First-principles data

RbZn4As3 (#194), anion: As by r2SCAN+rVV10 => hydrolysis reaction energy ΔE for AsH3 generation -0.34 eV per H₂O